DFT results

optB88-vdW gives BaPdSr3 (I4mm, no. 107) an energy of formation of -0.31 eV/atom.
GGA-PBEsol gives AgNiP (F-43m, no. 216) (remark: without LO-TO splitting) a top optical phonon of 281 cm-1.
HSE06 hybrid DFT predicts that In2GaAlP4 (P3m1) (at 4 GPa) has a volume of 22.0 Å³/atom.
GGA-PBEsol gives AlCl6Cs2Li (Fm-3m, no. 225) a volume of 24.8 Å³/atom.
GW (G0W0@r²SCAN) gives As2GaIn2Sb (Imm2, no. 44) a calculated smallest direct gap of 0.502 eV.
GGA-PBEsol predicts that AlInNa2Se4 (I-4, no. 82) has a mean electron mass of 0.22 m_e.
PET-OMat-S (machine-learned potential) predicts that Ag2Se2SnTe (Cmc21, no. 36) has a lowest optical phonon at the zone centre (negative if imaginary) of 24.69 cm⁻¹, a mean lattice thermal conductivity at 300 K of 0.693 W/(m K) and a mean lattice thermal conductivity at 300 K with a single isotope of each element of 0.694 W/(m K).
HSE06 hybrid DFT predicts that Al2Ga3N6Tl (P3m1, no. 156) has a calculated smallest direct gap of 1.147 eV and a hole mass (harmonic mean over directions) of 0.747 m_e.
GGA-PBEsol gives Hg3S4Se2Zn3 (P3m1, no. 156) (remark: doubtful: the gap is so narrow that the bands may be inverted) a mean electron mass of 0.04 m_e.
GGA-PBEsol gives InGa6As4Sb3 (Cm) a lowest optical phonon at the zone centre (negative if imaginary) of 35.87 cm⁻¹.
AM05 gives ZnPt2In (Pmm2) a lowest optical phonon at the zone centre (negative if imaginary) of 47.67 cm⁻¹.
HSE06 hybrid DFT gives As2BaSb2Sr (Pm, no. 6) a calculated band gap of 0.00 eV.